Computed values

r²SCAN predicts that YPdAu4 (R3m) has an a-axis length of 5.439 Å and a lattice parameter c of 13.32 Å.